{"formula": "NaAg(CN)2", "sg": "C2/m", "xc": "HSE06 hybrid DFT", "calculated band gap Eg [eV]": 3.70}